Computed values

HSE predicts that V_Si near the Si3N4/Si(001) interface (9.3 Å into the Si from interface 1, at a site bonded to 4 Si) (remark: one site in one model; the defect moves or rebonds away from this site; this method missed its lab check) has an isotropic hyperfine coupling constant A_iso of the 29Si nucleus with the most spin density, charge state -1 of -300.4 MHz.

HSE gives a V_N–F pair near the Si3N4/GaN heterointerface on the polar faces (Ga-face (0001) GaN/a-Si3N4 interface 1, 1.5 Å into the Si3N4) (remark: one site in one model; the defect moves or rebonds away from this site; this method missed its lab check) an isotropic hyperfine coupling constant A_iso of the 29Si nucleus with the most spin density, charge state +1 of -317.7 MHz.

HSE gives the Si vacancy plus 2 H near the interface of SiO2 on Si0.75Ge0.25(001) pseudomorphic to Si (3.5 Å deep in Si0.75Ge0.25, measured from interface 1) (remark: one site in one model; this method missed its lab check) an isotropic hyperfine coupling constant A_iso of the 29Si nucleus with the most spin density, charge state -1 of -468.7 MHz.

HSE gives a Si dangling bond (backed by three Si, a centre of the Pb family) with N in place of the Si near the interface of Si2N2O on Si(001) (0.9 Å into the Si from interface 1) (remark: one site in one model; this method missed its lab check) an isotropic hyperfine coupling constant A_iso of the 29Si nucleus with the most spin density, charge state +1 of -76.4 MHz.

HSE predicts that V_Si near the SiO2/Si(111) interface (4.0 Å into the Si from interface 1, at a site bonded to 4 Si) (remark: one site in one model; this method missed its lab check) has an isotropic hyperfine coupling constant A_iso of the 29Si nucleus with the most spin density, charge state +1 of -154.7 MHz.

HSE gives interstitial Si near the interface of SiO2 on Si3N4 (1.8 Å into the amorphous SiO2 from interface 1, bonded to 1 N + 2 O + 1 Si at charge +2, bonded to 2 O + 2 Si at charge 0) (remark: one site in one model; this method missed its lab check) an isotropic hyperfine coupling constant A_iso of the 29Si nucleus with the most spin density, charge state +1 of -620.8 MHz.

HSE gives a near-interface Ge vacancy in SiO2/Si0.5Ge0.5(001) (Si0.5Ge0.5 pseudomorphic to Si) (6.2 Å from interface 2 on the Si0.5Ge0.5 side, at a site with 2 Ge and 2 Si nearest neighbours) (remark: one site in one model; this method missed its lab check) an isotropic hyperfine coupling constant A_iso of the 29Si nucleus with the most spin density, charge state +1 of -285.5 MHz.